Relaxed structures from a DFT study of Cl on C's site at the C core of the basal 90° Shockley partial in SiC (P63mc)

They can include metastable forms and reference structures, such as a clean host or a free molecule. Learned potentials proposed many of the starting structures, and made any amorphous part.

The defect in the dipole's cell (C447ClSi448, charge +2, net moment 1 μB), relaxed in r2SCAN:
896
Lattice="19.5304 -20.1947 -1.4829 17.7455 20.1947 1.5496 0 0 12.3107" pbc="T T T"
C 6.997 -2.966 -0.062
Si 5.297 -2.255 -0.067
C 19.094 -17.972 -0.025
Si 20.887 -17.345 -0.019
C 20.977 -15.451 -0.001
C 15.686 -15.426 -0.012
Si 17.459 -14.805 -0.004
Si 22.766 -14.823 0.008
C 17.498 -12.91 0.015
C 22.812 -12.919 0.028
Si 15.736 -12.282 0.014
Si 21.039 -12.288 0.024
Si 26.381 -12.308 0.049
C 10.428 -10.411 0.021
C 15.738 -10.4 0.031
C 21.053 -10.392 0.04
Si 13.966 -9.789 0.03
Si 19.276 -9.766 0.039
Si 24.619 -9.746 0.049
C 8.647 -7.944 0.007
C 13.949 -7.904 0.047
Si 10.414 -7.358 0.033
C 31.813 -5.32 0.028
Si 6.927 -4.84 -0.024
Si 28.183 -4.576 0.035
C 33.733 -2.814 -0.003
C 28.172 -2.603 0
Si 31.966 -2.151 -0.021
C 26.398 -10.394 0.052
C 19.257 -7.867 0.055
C 24.618 -7.83 0.062
C 29.973 -7.827 0.05
Si 15.712 -7.284 0.058
Si 21.031 -7.235 0.061
Si 26.402 -7.177 0.064
C 10.402 -5.497 0.051
C 15.668 -5.396 0.084
C 20.978 -5.341 0.08
C 26.388 -5.257 0.078
Si 12.126 -4.863 0.099
Si 17.418 -4.741 0.083
Si 22.75 -4.694 0.089
C 12.076 -2.94 0.116
C 17.3 -2.841 0.103
C 22.632 -2.8 0.118
Si 10.288 -2.383 0.135
Si 15.52 -2.243 0.124
Si 20.813 -2.189 0.109
Si 26.234 -2.075 0.128
C 15.287 -0.344 0.135
C 20.59 -0.305 0.127
Si 18.796 0.324 0.113
Si 24.058 0.371 0.188
C 25.848 -0.22 0.296
C 9.759 -0.555 0.449
Si 13.577 0.366 0.413
C 8.22 -0.558 1.166
C 29.619 -0.196 1.302
Si 4.671 0.302 1.436
Si 31.409 0.385 1.426
Si 18.236 -17.334 1.515
C 23.644 -15.464 1.548
C 18.323 -15.442 1.532
Si 14.831 -14.78 1.529
Si 20.103 -14.813 1.54
C 14.855 -12.895 1.549
Si 13.091 -12.276 1.55
Si 7.764 -7.345 1.542
C 7.777 -5.485 1.528
C 4.42 -2.879 1.478
C 30.998 -2.761 1.531
Si 7.859 -2.392 1.474
Si 2.692 -2.215 1.475
Si 34.664 -2.187 1.531
Si 29.21 -2.051 1.499
C 2.876 -0.317 1.452
C 34.871 -0.294 1.495
Si 36.67 0.331 1.513
C 4.9 2.192 1.467
C 31.583 2.274 1.499
Si 6.729 2.795 1.483
Si 33.356 2.879 1.515
Si 28.167 3.022 1.524
C 6.799 4.693 1.513
C 28.178 4.871 1.539
Si 29.947 5.45 1.538
C 12.204 9.772 1.546
Si 10.428 10.439 1.541
Si 15.775 10.406 1.547
C 15.799 12.306 1.53
C 21.1 12.287 1.538
Si 17.583 12.931 1.529
Si 22.869 12.893 1.54
Si 12.242 12.973 1.527
C 17.642 14.823 1.511
C 22.906 14.771 1.521
Si 14.098 15.483 1.505
Si 19.43 15.452 1.51
C 19.547 17.35 1.484
Si 17.801 17.994 1.48
C 20.149 -12.914 1.559
C 25.482 -12.937 1.583
Si 18.382 -12.288 1.557
Si 23.706 -12.29 1.572
C 13.088 -10.405 1.564
C 18.391 -10.398 1.574
C 23.725 -10.387 1.584
Si 11.312 -9.808 1.562
Si 16.619 -9.776 1.574
Si 21.944 -9.755 1.583
Si 27.29 -9.744 1.594
C 11.303 -7.94 1.571
C 16.598 -7.885 1.593
C 21.933 -7.851 1.598
C 27.298 -7.818 1.6
Si 13.059 -7.315 1.589
Si 18.364 -7.253 1.597
Si 23.713 -7.21 1.604
Si 29.081 -7.17 1.588
C 13.028 -5.432 1.613
C 18.31 -5.36 1.617
C 23.672 -5.311 1.622
C 29.094 -5.237 1.575
Si 9.534 -4.91 1.601
Si 14.767 -4.773 1.619
Si 20.071 -4.719 1.624
Si 30.925 -4.661 1.563
Si 25.453 -4.646 1.627
C 14.664 -2.871 1.64
C 19.951 -2.824 1.645
Si 18.155 -2.209 1.645
C 10.486 2.102 1.631
C 15.94 2.196 1.626
C 21.255 2.23 1.635
C 26.431 2.392 1.635
Si 12.276 2.782 1.641
Si 17.714 2.842 1.624
Si 22.995 2.88 1.638
C 12.229 4.669 1.591
C 17.614 4.725 1.6
C 22.923 4.764 1.606
Si 8.605 5.301 1.566
Si 14.016 5.334 1.595
Si 19.384 5.369 1.6
Si 24.666 5.435 1.593
C 8.629 7.224 1.554
C 13.988 7.234 1.572
C 19.339 7.259 1.579
C 24.643 7.306 1.576
C 29.953 7.321 1.558
Si 12.199 7.862 1.562
Si 17.559 7.882 1.574
Si 22.87 7.899 1.577
Si 28.179 7.922 1.561
C 17.55 9.77 1.554
C 22.857 9.772 1.562
Si 21.089 10.401 1.556
Si 26.396 10.384 1.565
C 9.552 -3.074 1.652
C 25.359 -2.746 1.663
Si 12.885 -2.282 1.666
Si 23.502 -2.157 1.661
C 12.562 -0.392 1.735
C 17.947 -0.321 1.653
C 23.23 -0.278 1.712
Si 16.159 0.309 1.679
Si 21.438 0.34 1.67
Si 10.643 0.215 1.847
Si 26.628 0.546 1.877
Si 7.454 0.214 2.8
Si 28.833 0.549 2.805
C 5.592 -0.356 2.915
C 7.002 -2.979 3.022
Si 5.318 -2.252 3.002
C 32.232 -0.265 2.979
Si 2.039 0.323 2.993
Si 34.028 0.347 3.028
C 7.664 2.113 2.993
C 2.221 2.215 3.004
C 29.007 2.396 3.041
Si 4.029 2.836 3.007
Si 30.765 2.942 3.045
C 14.974 14.838 3.048
Si 16.775 15.464 3.047
C 16.89 17.361 3.024
C 19.091 -17.97 3.054
Si 20.884 -17.342 3.059
C 15.686 -15.426 3.065
C 20.975 -15.449 3.078
Si 17.458 -14.804 3.073
Si 22.764 -14.821 3.086
C 17.498 -12.91 3.092
C 22.81 -12.917 3.106
Si 15.736 -12.283 3.092
Si 21.038 -12.287 3.102
Si 26.383 -12.307 3.126
C 10.429 -10.412 3.098
C 15.738 -10.401 3.108
C 21.053 -10.391 3.117
C 26.399 -10.393 3.13
Si 13.966 -9.788 3.107
Si 19.276 -9.765 3.116
Si 24.619 -9.746 3.127
C 8.649 -7.945 3.085
C 13.948 -7.906 3.122
C 19.258 -7.867 3.132
C 24.619 -7.83 3.14
C 29.973 -7.826 3.128
Si 10.419 -7.358 3.112
Si 15.706 -7.272 3.13
Si 21.031 -7.235 3.139
Si 26.402 -7.177 3.142
C 10.414 -5.504 3.132
C 15.657 -5.383 3.149
C 31.813 -5.319 3.105
Si 6.927 -4.852 3.058
Si 28.183 -4.576 3.112
C 33.733 -2.814 3.075
C 28.172 -2.603 3.077
Si 31.965 -2.151 3.057
C 34.199 2.238 3.053
Si 9.521 2.705 3.138
C 9.518 4.631 3.115
C 14.935 4.707 3.135
C 20.278 4.74 3.143
C 25.546 4.835 3.133
C 30.81 4.817 3.072
Si 5.913 5.346 3.05
Si 11.309 5.303 3.125
Si 16.713 5.357 3.135
Si 22.035 5.386 3.14
Si 27.301 5.468 3.089
C 11.307 7.219 3.104
C 16.67 7.251 3.115
C 21.997 7.271 3.119
C 27.295 7.33 3.098
Si 9.525 7.871 3.092
Si 14.884 7.874 3.108
Si 20.221 7.887 3.115
Si 25.52 7.916 3.111
C 9.536 9.789 3.082
C 14.881 9.769 3.09
C 20.207 9.769 3.097
C 25.511 9.779 3.105
Si 13.103 10.416 3.083
Si 18.438 10.405 3.091
Si 23.737 10.39 3.099
C 13.126 12.325 3.068
C 18.456 12.299 3.072
C 23.739 12.265 3.083
Si 14.919 12.943 3.066
Si 20.231 12.919 3.073
C 20.284 14.807 3.054
Si 22.061 15.421 3.056
C 20.979 -5.341 3.158
C 26.388 -5.257 3.155
Si 12.14 -4.829 3.154
Si 17.409 -4.737 3.156
Si 22.75 -4.694 3.167
C 12.087 -2.937 3.184
C 17.293 -2.84 3.175
C 22.634 -2.8 3.195
Si 10.317 -2.403 3.22
Si 15.505 -2.229 3.183
Si 20.816 -2.189 3.186
Si 26.234 -2.075 3.205
C 15.268 -0.339 3.199
C 20.596 -0.304 3.202
Si 18.804 0.325 3.189
C 13.243 2.165 3.172
C 18.613 2.215 3.165
C 23.87 2.262 3.184
Si 15.024 2.823 3.165
Si 20.369 2.856 3.168
Si 25.573 2.973 3.171
Si 13.433 0.277 3.262
Si 24.059 0.371 3.265
C 25.848 -0.22 3.373
C 9.897 -0.568 3.508
C 8.307 -0.55 4.212
C 29.618 -0.195 4.38
Si 7.891 -2.385 4.538
Si 2.705 -2.212 4.548
C 2.921 -0.316 4.515
Si 4.746 0.298 4.482
Si 31.408 0.385 4.504
C 4.925 2.189 4.532
Si 6.762 2.776 4.54
C 17.985 19.89 4.541
Si 18.235 -17.333 4.593
C 23.647 -15.466 4.62
C 18.322 -15.442 4.61
Si 14.831 -14.78 4.607
Si 20.102 -14.811 4.618
C 14.856 -12.896 4.627
C 20.149 -12.913 4.637
Si 13.091 -12.277 4.627
Si 18.382 -12.287 4.635
Si 23.707 -12.291 4.649
C 13.088 -10.408 4.641
Si 11.314 -9.81 4.64
Si 16.618 -9.774 4.649
C 11.306 -7.944 4.649
Si 7.766 -7.347 4.62
C 7.782 -5.488 4.608
Si 30.925 -4.661 4.641
C 4.434 -2.872 4.551
C 30.998 -2.761 4.609
Si 34.663 -2.187 4.61
Si 29.21 -2.051 4.577
C 34.868 -0.293 4.574
Si 36.666 0.333 4.593
C 31.582 2.274 4.577
Si 33.355 2.88 4.593
Si 28.166 3.022 4.601
C 6.811 4.682 4.583
C 28.178 4.871 4.617
Si 8.615 5.297 4.637
Si 29.947 5.45 4.616
C 8.632 7.223 4.63
C 13.991 7.238 4.649
C 29.953 7.32 4.635
Si 12.202 7.868 4.641
Si 28.179 7.922 4.638
C 12.205 9.776 4.625
C 17.55 9.771 4.633
C 22.857 9.771 4.641
Si 10.428 10.441 4.619
Si 15.776 10.408 4.626
Si 21.088 10.399 4.634
Si 26.397 10.383 4.643
C 15.799 12.307 4.608
C 21.099 12.285 4.615
Si 17.582 12.931 4.608
Si 22.869 12.889 4.619
Si 12.242 12.974 4.605
C 17.641 14.823 4.59
C 22.905 14.765 4.601
Si 14.098 15.483 4.583
Si 19.429 15.451 4.589
C 19.545 17.348 4.568
Si 17.799 17.994 4.562
C 25.483 -12.94 4.657
C 18.391 -10.397 4.651
C 23.725 -10.387 4.662
Si 21.944 -9.756 4.66
Si 27.29 -9.744 4.672
C 16.597 -7.882 4.664
C 21.933 -7.852 4.675
C 27.298 -7.818 4.678
Si 13.06 -7.31 4.66
Si 18.363 -7.252 4.672
Si 23.713 -7.21 4.682
Si 29.081 -7.17 4.666
C 13.03 -5.431 4.68
C 18.309 -5.361 4.689
C 23.673 -5.311 4.7
C 29.094 -5.237 4.653
Si 9.543 -4.916 4.675
Si 14.766 -4.766 4.69
Si 20.07 -4.719 4.698
Si 25.453 -4.646 4.705
C 9.567 -3.082 4.734
C 14.668 -2.868 4.714
C 19.953 -2.824 4.719
C 25.36 -2.746 4.741
Si 12.885 -2.275 4.728
Si 18.155 -2.207 4.712
Si 23.502 -2.157 4.739
C 17.951 -0.319 4.72
Si 16.152 0.309 4.718
Si 21.439 0.34 4.746
C 10.509 2.09 4.711
C 15.95 2.199 4.701
C 21.254 2.23 4.713
C 26.43 2.391 4.712
Si 12.3 2.778 4.701
Si 17.715 2.843 4.7
Si 22.994 2.88 4.716
C 12.236 4.673 4.668
C 17.618 4.727 4.678
C 22.923 4.764 4.683
Si 14.021 5.337 4.668
Si 19.386 5.37 4.677
Si 24.666 5.435 4.671
C 19.34 7.26 4.657
C 24.644 7.306 4.653
Si 17.561 7.883 4.651
Si 22.87 7.899 4.655
C 12.591 -0.389 4.795
C 23.231 -0.278 4.79
Si 10.703 0.195 4.941
Si 26.628 0.546 4.956
Si 7.503 0.216 5.882
Si 28.833 0.549 5.883
C 5.628 -0.353 5.989
C 19.094 -17.97 6.129
Si 20.889 -17.344 6.132
C 15.686 -15.426 6.143
Si 6.937 -4.841 6.134
C 7.025 -2.963 6.097
Si 5.336 -2.247 6.076
Si 31.964 -2.151 6.135
C 32.231 -0.264 6.057
Si 2.058 0.323 6.056
Si 34.026 0.348 6.106
C 7.684 2.113 6.067
C 2.229 2.215 6.074
C 34.198 2.238 6.131
C 29.006 2.396 6.119
Si 4.039 2.833 6.073
Si 30.765 2.942 6.123
Si 5.917 5.341 6.12
C 13.126 12.326 6.147
Si 14.919 12.943 6.144
C 14.974 14.838 6.126
C 20.288 14.809 6.132
Si 22.066 15.425 6.132
Si 16.775 15.464 6.125
C 16.889 17.361 6.104
C 20.977 -15.45 6.153
Si 17.458 -14.804 6.151
Si 22.767 -14.824 6.161
C 17.498 -12.91 6.17
C 22.811 -12.92 6.183
Si 15.736 -12.283 6.169
Si 21.039 -12.287 6.179
Si 26.382 -12.308 6.202
C 10.429 -10.413 6.176
C 15.739 -10.402 6.184
C 21.054 -10.392 6.195
C 26.398 -10.394 6.207
Si 13.967 -9.791 6.182
Si 19.276 -9.766 6.193
Si 24.619 -9.746 6.205
C 8.649 -7.945 6.165
C 13.951 -7.911 6.194
C 19.258 -7.867 6.209
C 24.618 -7.83 6.218
C 29.973 -7.827 6.206
Si 10.422 -7.362 6.188
Si 15.708 -7.275 6.203
Si 21.031 -7.235 6.216
Si 26.402 -7.177 6.22
C 10.42 -5.509 6.208
C 15.663 -5.386 6.221
C 20.979 -5.342 6.234
C 26.388 -5.257 6.233
C 31.812 -5.319 6.183
Si 12.148 -4.837 6.218
Si 17.414 -4.739 6.229
Si 22.75 -4.695 6.244
Si 28.183 -4.576 6.19
C 17.306 -2.843 6.248
C 33.731 -2.814 6.153
C 28.171 -2.602 6.155
Si 15.524 -2.232 6.241
Si 13.51 0.282 6.241
C 13.263 2.169 6.24
C 18.613 2.214 6.244
Si 9.541 2.705 6.204
Si 15.036 2.829 6.232
Si 20.369 2.856 6.246
Si 25.573 2.973 6.249
C 9.525 4.632 6.189
C 14.941 4.712 6.212
C 20.278 4.739 6.222
C 25.546 4.835 6.211
C 30.81 4.817 6.15
Si 11.314 5.306 6.196
Si 16.717 5.36 6.211
Si 22.035 5.386 6.218
Si 27.301 5.468 6.167
C 11.308 7.221 6.181
C 16.672 7.253 6.193
C 21.997 7.271 6.197
C 27.295 7.33 6.176
Si 9.526 7.872 6.168
Si 14.886 7.876 6.185
Si 20.222 7.887 6.194
Si 25.52 7.916 6.189
C 9.536 9.79 6.159
C 14.882 9.771 6.168
C 20.208 9.77 6.176
C 25.512 9.779 6.183
Si 13.104 10.416 6.162
Si 18.438 10.405 6.169
Si 23.738 10.39 6.177
C 18.457 12.299 6.15
C 23.741 12.264 6.162
Si 20.233 12.92 6.151
C 12.104 -2.947 6.258
C 22.634 -2.8 6.272
Si 10.339 -2.407 6.293
Si 20.816 -2.19 6.261
Si 26.233 -2.075 6.284
C 15.315 -0.34 6.256
C 20.596 -0.305 6.279
Si 18.805 0.324 6.257
Si 24.057 0.371 6.344
C 23.869 2.261 6.262
C 25.847 -0.22 6.452
C 9.948 -0.567 6.588
C 8.352 -0.538 7.324
C 29.618 -0.195 7.458
Si 4.745 0.299 7.546
C 4.439 -2.868 7.622
Si 7.913 -2.368 7.621
Si 2.708 -2.211 7.621
C 2.921 -0.315 7.584
C 34.871 -0.293 7.649
Si 31.407 0.385 7.582
C 4.925 2.189 7.601
Si 6.757 2.779 7.605
C 19.55 17.35 7.641
Si 17.804 17.995 7.636
C 17.996 19.891 7.611
Si 18.237 -17.334 7.669
C 23.648 -15.469 7.697
C 18.324 -15.442 7.688
Si 14.831 -14.78 7.685
Si 20.104 -14.813 7.695
C 14.856 -12.896 7.705
C 20.15 -12.914 7.714
C 25.484 -12.942 7.734
Si 13.091 -12.276 7.705
Si 18.383 -12.288 7.712
Si 23.708 -12.293 7.726
C 13.089 -10.406 7.719
C 18.392 -10.398 7.728
C 23.725 -10.388 7.74
Si 11.313 -9.811 7.718
Si 16.619 -9.777 7.726
Si 21.944 -9.756 7.738
Si 27.29 -9.746 7.749
C 11.306 -7.945 7.729
C 16.598 -7.885 7.74
Si 7.765 -7.341 7.698
Si 13.065 -7.325 7.731
Si 18.364 -7.253 7.749
Si 29.081 -7.171 7.744
C 7.783 -5.479 7.688
C 13.043 -5.451 7.744
C 29.094 -5.237 7.731
Si 9.546 -4.92 7.744
Si 30.925 -4.661 7.719
C 30.997 -2.761 7.686
Si 34.664 -2.187 7.685
Si 29.209 -2.051 7.655
Si 36.671 0.333 7.664
C 31.582 2.274 7.655
Si 33.355 2.88 7.671
Si 28.166 3.022 7.679
C 6.81 4.684 7.654
C 12.242 4.679 7.743
C 28.178 4.871 7.695
Si 8.612 5.302 7.705
Si 14.024 5.341 7.742
Si 24.666 5.435 7.748
Si 29.947 5.45 7.694
C 8.631 7.225 7.704
C 13.992 7.239 7.726
C 19.34 7.26 7.736
C 24.644 7.305 7.731
C 29.953 7.321 7.713
Si 12.202 7.865 7.719
Si 17.56 7.883 7.729
Si 22.871 7.899 7.733
Si 28.18 7.921 7.716
C 12.205 9.774 7.704
C 17.55 9.771 7.712
C 22.857 9.771 7.719
Si 10.428 10.44 7.697
Si 15.776 10.407 7.705
Si 21.09 10.401 7.712
Si 26.397 10.383 7.722
C 15.799 12.307 7.687
C 21.102 12.288 7.693
Si 17.583 12.932 7.686
Si 22.872 12.893 7.695
Si 12.242 12.974 7.683
C 17.643 14.823 7.667
C 22.912 14.772 7.677
Si 14.097 15.483 7.661
Si 19.432 15.453 7.666
C 21.932 -7.852 7.753
C 27.298 -7.819 7.755
Si 23.712 -7.21 7.759
C 18.311 -5.362 7.766
C 23.672 -5.311 7.778
Si 14.779 -4.782 7.759
Si 20.073 -4.72 7.775
Si 25.453 -4.646 7.783
C 9.582 -3.089 7.803
C 14.697 -2.881 7.782
C 19.956 -2.825 7.797
C 25.358 -2.746 7.819
Si 12.933 -2.298 7.774
Si 18.162 -2.212 7.786
Si 23.5 -2.157 7.817
C 12.71 -0.398 7.789
C 17.963 -0.323 7.799
Si 16.186 0.309 7.773
Si 21.435 0.339 7.826
C 10.532 2.099 7.784
C 15.947 2.197 7.784
C 21.254 2.23 7.791
C 26.43 2.392 7.79
Si 12.305 2.797 7.755
Si 17.72 2.844 7.779
Si 22.994 2.88 7.794
C 17.617 4.727 7.757
C 22.923 4.764 7.761
Si 19.386 5.37 7.756
C 23.228 -0.279 7.869
Si 10.879 0.219 7.932
Si 26.627 0.546 8.034
Si 7.463 0.236 8.999
Si 28.833 0.549 8.962
C 5.597 -0.349 9.062
C 32.232 -0.264 9.134
Si 2.052 0.323 9.126
Si 13.659 0.376 9.092
C 7.66 2.129 9.137
C 2.229 2.214 9.149
Si 4.038 2.83 9.147
C 19.095 -17.971 9.206
Si 20.889 -17.346 9.21
C 20.978 -15.452 9.231
C 15.686 -15.426 9.221
Si 17.459 -14.805 9.229
Si 22.767 -14.825 9.239
C 17.498 -12.91 9.248
Si 15.736 -12.283 9.247
C 8.648 -7.944 9.241
Si 6.942 -4.82 9.214
C 7.031 -2.927 9.179
C 33.732 -2.814 9.23
C 28.171 -2.603 9.233
Si 5.327 -2.24 9.15
Si 31.965 -2.151 9.212
Si 34.029 0.347 9.182
C 34.2 2.238 9.208
C 29.007 2.396 9.197
Si 30.765 2.942 9.201
C 30.81 4.817 9.228
Si 5.918 5.339 9.195
Si 27.301 5.468 9.244
Si 9.525 7.867 9.245
C 9.536 9.786 9.236
C 14.88 9.766 9.248
Si 13.103 10.415 9.24
Si 18.439 10.406 9.247
C 13.126 12.325 9.225
C 18.459 12.3 9.228
C 23.742 12.268 9.239
Si 14.919 12.943 9.222
Si 20.235 12.922 9.228
C 14.974 14.838 9.204
C 20.291 14.811 9.209
Si 22.07 15.43 9.207
Si 16.775 15.464 9.201
C 16.89 17.361 9.178
C 22.812 -12.92 9.26
Si 21.039 -12.288 9.257
Si 26.381 -12.31 9.28
C 10.429 -10.411 9.255
C 15.739 -10.4 9.262
C 21.054 -10.392 9.273
C 26.398 -10.395 9.285
Si 13.966 -9.789 9.263
Si 19.276 -9.766 9.271
Si 24.619 -9.747 9.282
C 13.948 -7.904 9.278
C 19.257 -7.867 9.287
C 24.618 -7.831 9.295
C 29.973 -7.828 9.283
Si 10.418 -7.364 9.267
Si 15.713 -7.286 9.28
Si 21.031 -7.235 9.294
Si 26.402 -7.178 9.297
C 10.415 -5.507 9.289
C 15.671 -5.399 9.295
C 20.978 -5.341 9.313
C 26.387 -5.257 9.311
C 31.812 -5.32 9.261
Si 12.152 -4.892 9.268
Si 17.422 -4.744 9.307
Si 22.749 -4.695 9.322
Si 28.183 -4.576 9.268
C 12.139 -3.006 9.299
C 17.31 -2.844 9.327
Si 10.384 -2.432 9.34
Si 15.535 -2.25 9.311
Si 20.813 -2.19 9.342
C 15.333 -0.349 9.341
Si 18.798 0.323 9.346
C 13.256 2.159 9.318
C 18.612 2.213 9.324
C 23.869 2.261 9.34
Si 9.502 2.723 9.258
Si 15.048 2.845 9.322
Si 20.369 2.855 9.325
Si 25.573 2.973 9.327
C 9.513 4.639 9.255
C 14.935 4.712 9.291
C 20.278 4.739 9.3
C 25.546 4.835 9.288
Si 11.306 5.291 9.274
Si 16.717 5.361 9.292
Si 22.036 5.386 9.296
C 11.308 7.211 9.26
C 16.67 7.251 9.271
C 21.997 7.271 9.275
C 27.295 7.33 9.254
Si 14.882 7.87 9.265
Si 20.222 7.888 9.272
Si 25.52 7.916 9.266
C 20.209 9.771 9.254
C 25.512 9.779 9.261
Si 23.738 10.392 9.255
C 22.632 -2.8 9.351
Si 26.233 -2.075 9.361
C 20.591 -0.305 9.361
Si 24.057 0.371 9.422
C 10.428 -0.605 9.49
C 25.846 -0.22 9.529
C 29.619 -0.195 10.535
C 8.032 -0.414 10.613
Si 4.709 0.297 10.63
Si 18.238 -17.335 10.747
C 4.43 -2.867 10.699
Si 7.872 -2.316 10.726
Si 2.699 -2.213 10.697
Si 29.21 -2.051 10.732
C 2.899 -0.317 10.66
C 34.872 -0.293 10.726
Si 36.671 0.332 10.741
Si 31.409 0.385 10.659
C 4.915 2.185 10.684
C 31.583 2.274 10.732
Si 6.744 2.781 10.696
Si 33.356 2.88 10.748
C 6.805 4.683 10.736
C 17.643 14.823 10.744
Si 14.097 15.483 10.739
Si 19.431 15.453 10.741
C 19.549 17.35 10.714
Si 17.803 17.995 10.711
C 17.993 19.891 10.684
C 23.647 -15.468 10.776
C 18.324 -15.443 10.765
Si 14.831 -14.78 10.762
Si 20.105 -14.814 10.772
C 14.856 -12.895 10.782
C 20.15 -12.914 10.792
C 25.483 -12.94 10.813
Si 13.091 -12.276 10.783
Si 18.383 -12.288 10.79
Si 23.707 -12.292 10.804
C 13.089 -10.406 10.798
C 18.392 -10.398 10.806
C 23.725 -10.388 10.817
Si 11.314 -9.809 10.797
Si 16.619 -9.777 10.806
Si 21.944 -9.756 10.816
Si 27.29 -9.746 10.827
C 11.306 -7.939 10.807
C 16.597 -7.884 10.823
C 21.932 -7.852 10.831
C 27.298 -7.82 10.833
Si 7.767 -7.338 10.774
Si 13.062 -7.318 10.822
Si 18.364 -7.254 10.829
Si 23.712 -7.21 10.837
Si 29.081 -7.171 10.821
C 7.785 -5.474 10.761
C 13.037 -5.415 10.845
C 18.309 -5.361 10.848
C 29.094 -5.238 10.809
Si 9.537 -4.889 10.822
Si 14.816 -4.825 10.847
Si 30.925 -4.661 10.797
C 30.998 -2.761 10.764
Si 34.664 -2.187 10.763
Si 28.167 3.022 10.757
C 12.207 4.611 10.822
C 17.616 4.726 10.835
C 22.923 4.764 10.839
C 28.178 4.871 10.773
Si 8.607 5.296 10.787
Si 14.003 5.314 10.825
Si 19.386 5.37 10.834
Si 24.666 5.435 10.826
Si 29.947 5.45 10.772
C 8.63 7.221 10.784
C 13.98 7.221 10.805
C 19.339 7.26 10.813
C 24.643 7.306 10.809
C 29.953 7.322 10.791
Si 12.197 7.862 10.796
Si 17.56 7.883 10.807
Si 22.871 7.9 10.811
Si 28.179 7.922 10.794
C 12.204 9.771 10.781
C 17.55 9.77 10.789
C 22.858 9.773 10.796
Si 10.428 10.438 10.775
Si 15.775 10.406 10.782
Si 21.091 10.403 10.79
Si 26.396 10.383 10.799
C 15.799 12.306 10.764
C 21.104 12.291 10.771
Si 17.583 12.932 10.763
Si 22.875 12.9 10.773
Si 12.242 12.973 10.761
C 22.918 14.782 10.754
C 23.672 -5.311 10.855
Si 20.071 -4.719 10.856
Si 25.453 -4.646 10.86
C 9.562 -3.031 10.862
C 14.74 -2.915 10.871
C 19.95 -2.823 10.878
Si 12.959 -2.713 10.87
C 25.358 -2.746 10.897
Si 18.153 -2.208 10.874
Si 23.5 -2.157 10.895
Cl 12.613 -0.438 10.924
C 17.937 -0.32 10.887
C 23.228 -0.278 10.946
Si 16.148 0.321 10.893
Si 21.436 0.339 10.904
C 10.348 2.052 10.856
C 15.945 2.203 10.863
C 21.254 2.23 10.869
C 26.43 2.392 10.868
Si 12.227 2.692 10.855
Si 17.72 2.844 10.859
Si 22.995 2.88 10.872
Si 9.765 0.208 10.981
Si 26.628 0.546 11.11
Si 28.833 0.549 12.039
Si 7.236 0.24 12.145
C 5.469 -0.355 12.199
C 32.233 -0.264 12.212
Si 2.046 0.321 12.213
C 2.225 2.212 12.231
Si 4.033 2.831 12.233
Si 34.03 0.347 12.26
C 7.605 2.124 12.259
C 34.2 2.238 12.285
C 29.007 2.396 12.274
Si 30.766 2.942 12.278
C 30.81 4.817 12.305
Si 5.915 5.342 12.278
Si 27.301 5.468 12.322
C 11.305 7.207 12.334
C 16.668 7.249 12.347
C 27.294 7.33 12.331
Si 9.524 7.866 12.324
Si 14.88 7.868 12.34
Si 20.222 7.888 12.349
Si 25.52 7.916 12.344
C 9.536 9.785 12.314
C 14.88 9.765 12.322
C 20.208 9.771 12.33
C 25.511 9.779 12.338
Si 13.103 10.414 12.317
Si 18.438 10.406 12.324
Si 23.738 10.393 12.332
C 13.126 12.324 12.302
C 18.458 12.3 12.305
C 23.742 12.271 12.316
Si 14.919 12.943 12.299
Si 20.233 12.922 12.305
C 14.974 14.838 12.281
C 20.288 14.811 12.285
Si 22.065 15.43 12.284
Si 16.775 15.464 12.279
C 16.891 17.361 12.255
C 13.236 2.153 12.412
C 18.612 2.214 12.402
C 23.87 2.261 12.417
Si 9.469 2.719 12.382
Si 15.034 2.836 12.392
Si 20.369 2.855 12.403
Si 25.573 2.973 12.404
C 9.5 4.634 12.351
C 14.929 4.706 12.369
C 20.278 4.739 12.377
C 25.546 4.835 12.366
Si 11.3 5.285 12.355
Si 16.713 5.358 12.368
Si 22.035 5.386 12.374
C 21.996 7.271 12.352
C 17.99 19.89 13.765
